DFT results

Be2TeSe [I-42d] by DFT (r2SCAN) -> field gradient Vzz (Se) 1.69 ×10²¹ V/m², field gradient's asymmetry (Se) 0.00
LaSiBO5 [P3121] by DFT (r2SCAN) -> field gradient Vzz (B) 0.52 ×10²¹ V/m², field gradient's asymmetry (B) 0.68, quadrupole coupling size (B) 0.510 MHz, highest NQR line (B) 0.274 MHz
MgP4 [P41212] by DFT (r2SCAN) -> field gradient Vzz (Mg) 1.97 ×10²¹ V/m², field gradient's asymmetry (Mg) 0.03, quadrupole coupling size (Mg) 9.48 MHz, highest NQR line (Mg) 2.84 MHz
rhombohedral Sc₄Ru₂CuZn [R3̄m, rhombohedral] by DFT (r2SCAN) -> field gradient Vzz (Ru) -0.26 ×10²¹ V/m², field gradient's asymmetry (Ru) 0.00, quadrupole coupling size (Ru) 2.85 MHz, highest NQR line (Ru) 0.855 MHz, field gradient Vzz (Cu) 0.11 ×10²¹ V/m², field gradient's asymmetry (Cu) 0.00
monoclinic CsTlV₂O₆ [C2/c, monoclinic] by DFT (r2SCAN) -> field gradient Vzz (Cs) -3.68 ×10²¹ V/m², field gradient's asymmetry (Cs) 0.18, quadrupole coupling size (Cs) 0.305 MHz, highest NQR line (Cs) 0.065 MHz, field gradient Vzz (Tl) 9.69 ×10²¹ V/m², field gradient's asymmetry (Tl) 0.66
orthorhombic Mg₂RuIn [Immm, orthorhombic] by DFT (r2SCAN) -> field gradient Vzz (Mg) 1.03 ×10²¹ V/m², field gradient's asymmetry (Mg) 0.43, quadrupole coupling size (Mg) 4.96 MHz, highest NQR line (Mg) 1.44 MHz, field gradient Vzz (Ru) -3.41 ×10²¹ V/m², field gradient's asymmetry (Ru) 0.55
LaAu5Ga2Sn [P4/mmm] by DFT (r2SCAN) -> field gradient Vzz (La) -1.88 ×10²¹ V/m², field gradient's asymmetry (La) 0.00, quadrupole coupling size (La) 9.39 MHz, highest NQR line (La) 2.01 MHz, field gradient Vzz (Ga) 1.51 ×10²¹ V/m², field gradient's asymmetry (Ga) 0.00
trigonal CaPtTeO₆ [P312, trigonal] by DFT (r2SCAN) -> field gradient Vzz (O) -13.4 ×10²¹ V/m², field gradient's asymmetry (O) 0.60, quadrupole coupling size (O) 8.32 MHz, highest NQR line (O) 2.35 MHz
trigonal Hf₃V₈Mo [P3m1, trigonal] by DFT (r2SCAN) -> field gradient Vzz (Mo) -0.39 ×10²¹ V/m², field gradient's asymmetry (Mo) 0.00, quadrupole coupling size (Mo) 0.205 MHz, highest NQR line (Mo) 0.061 MHz
KAtF2 [R-3m] by DFT (r2SCAN) -> field gradient Vzz (F) 13.8 ×10²¹ V/m², field gradient's asymmetry (F) 0.00
monoclinic PaO(PO₄) [C2/c, monoclinic] by DFT (r2SCAN) -> field gradient Vzz (Pa) 29.1 ×10²¹ V/m², field gradient's asymmetry (Pa) 0.85, field gradient Vzz (P) 0.77 ×10²¹ V/m², field gradient's asymmetry (P) 0.92
rhombohedral RbTl₂V₃F₁₂ [R3̄m, rhombohedral] by r²SCAN+U -> field gradient Vzz (Rb) 3.98 ×10²¹ V/m², field gradient's asymmetry (Rb) 0.00, quadrupole coupling size (Rb) 12.8 MHz, highest NQR line (Rb) 6.42 MHz, field gradient Vzz (Tl) -13.8 ×10²¹ V/m², field gradient's asymmetry (Tl) 0.00
orthorhombic Zr₂At₃Cl₃ [Amm2, orthorhombic] by r²SCAN+rVV10 -> field gradient Vzz (Zr) -12.0 ×10²¹ V/m², field gradient's asymmetry (Zr) 0.14, quadrupole coupling size (Zr) 51.0 MHz, highest NQR line (Zr) 15.2 MHz
orthorhombic RbPuBr₃ [Pnma, orthorhombic] by r²SCAN+U -> field gradient Vzz (Rb) 2.27 ×10²¹ V/m², field gradient's asymmetry (Rb) 0.89, quadrupole coupling size (Rb) 7.32 MHz, highest NQR line (Rb) 4.12 MHz
trigonal Sr₃Fe₂RhO₉ [P3̄m1, trigonal] by r²SCAN+U -> field gradient Vzz (Fe) 1.31 ×10²¹ V/m², field gradient's asymmetry (Fe) 0.00, field gradient Vzz (Rh) 0.40 ×10²¹ V/m², field gradient's asymmetry (Rh) 0.00
cubic ThRu₂ [Fd3̄m, cubic] by DFT (r2SCAN) -> field gradient Vzz (Th) -1.57 ×10²¹ V/m², field gradient's asymmetry (Th) 0.00, quadrupole coupling size (Th) 118 MHz, highest NQR line (Th) 35.5 MHz, field gradient Vzz (Ru) -7.22 ×10²¹ V/m², field gradient's asymmetry (Ru) 0.00